Calculated properties

HSE06 on r2SCAN geometries gives a Zn atom (bonded to 4 O; 3.81 Å from the defect) at an O vacancy (charge 0; the missing O was bonded to 2 In and 2 Zn; nearest metals In at 1.4 Å, Zn at 1.8 Å, In at 2.4 Å, Zn at 2.8 Å and In at 3.8 Å) in amorphous InGaZnO4 (remark: such values missed their lab check; a learned potential made the glass) a ⁶⁷Zn NQCC (C_Q) of 36.1 MHz.